| crystal | space group | experimental value | functional | remark | total (electronic + ionic) dielectric constant |
|---|---|---|---|---|---|
| Na3AgAu2C6 | C2/m | - | GGA-PBEsol | doubtful | 7 |
| Li2HPS4 | P1 | - | GGA-PBEsol | - | 8 |
| Mg2CdZn3S6 | P31m | - | GGA-PBEsol | - | 8 |
| Ti2N2S | Cmc21 | - | r²SCAN | - | 14 |
| ordered BeZnTe0.5Se1.5 | Pm | - | GGA-PBEsol | - | 9 |
| rutile tin dioxide | P42/mnm | static permittivity 14 (cassiterite, natural mineral, dielectric-liquid separation method) | GGA-PBEsol | doubtful | 12 |
| BaPdO3 | P63mc | - | GGA-PBEsol | - | 15 |
| Ga4Al2As3P3 | C2 | - | r²SCAN | - | 11 |
| RbCdInIBr5 | P1 | - | GGA-PBEsol | - | 7 |
| CsNa2TaSeS3 | Cm | - | GGA-PBEsol | - | 8 |
| CsScS2 | P63/mmc | - | GGA-PBEsol | - | 15 |
| NaAgTa2N4 | I-4 | - | GGA-PBEsol | - | 12 |
| ordered ZnS0.25Te0.75 | I-42m | - | GGA-PBEsol | doubtful | 11 |
| NaRhSe2 | R3m | - | GGA-PBEsol | doubtful | 19 |
| Sc4SbAs3O12 | R3m | - | GGA-PBEsol | - | 11 |
| BeCd3SeTe3 | Cm | - | GGA-PBEsol | doubtful | 11 |
| ordered NaBr0.75Cl0.25 | Pm-3m | - | GGA-PBEsol | - | 7 |
| Na4InRh3Se8 | R-3m | - | GGA-PBEsol | doubtful | 19 |
| YLuH2O2S2 | Pm | - | GGA-PBEsol | - | 13 |
| YLuF6 | Fm-3m | - | GGA-PBEsol | - | 6 |
| actinium oxybromide (AcOBr) | P4/nmm | - | GGA-PBEsol | - | 14 |
| Mg6Se4TeS | Cm | - | GGA-PBEsol | - | 7 |
| ordered Sn0.5Ge0.25Si0.25O2 | P2/m | - | r²SCAN | - | 13 |
| ordered AlSb0.25P0.75 | P-43m | - | r²SCAN | doubtful | 10 |
| Mg2ZnV2O8 | C2/m | - | r²SCAN+D3(BJ)-ATM | - | 10 |
| Li4Si2Se3S3 | P1 | - | GGA-PBEsol | - | 8 |
| ordered AcOBr0.5Cl0.5 | P4mm | - | r²SCAN | - | 13 |
| K4H3F | I4/mmm | - | GGA-PBEsol | - | 8 |
| ordered NbCoSi0.25Ge0.75 | P-43m | - | GGA-PBEsol | - | 33 |
| ordered Li3PTe1.5Se2.5 | P1 | - | r²SCAN | - | 8 |
| LiMgInO3 | Imm2 | - | GGA-PBEsol | - | 16 |
| Ti3Si4C7 | R3m | - | GGA-PBEsol | doubtful | 19 |